Computed values

1. HfTiO4 in P21/m, (010) surface, 3.6 Å film: HSEsol (remark: doubtful: the cells may differ in a second way, such as a distortion that only some of them made, so their differences needn't come from the stated change) calculated min. direct gap 5.518 eV
2. Bi2O2Se in I4/mmm, (101) surface, 7.4 Å film: HSE06@PBE calculated min. direct gap 2.602 eV